Computed values

reaction CHCHCHCHCHCH* + O* → CHCHCHCHCHC* + OH* on the Rh(111) surface
functional: harmonic transition-state theory on rev-vdW-DF2
remark: this method missed its lab check on barriers
log₁₀(k1/s⁻¹), forward step, per site with θ = 1 for each adsorbed reactant, T = 200 °C: 0.1
log₁₀(k1/s⁻¹), forward step, per site with θ = 1 for each adsorbed reactant, T = 300 °C: 2.4
log₁₀(k1/s⁻¹), forward step, per site with θ = 1 for each adsorbed reactant, T = 400 °C: 4.1
300 °C reverse rate constant per site at unit coverages, log10(k/s⁻¹): 2.5